Computed values

Ca0.1Ba0.9MoO4 (I41/a, no. 88), random substitutional alloy
functional: hybrid DFT (HSE06)
calculated electronic band gap Eg with SOC included: 5.47 eV
calculated bandgap bowing coefficient b: 0.47 eV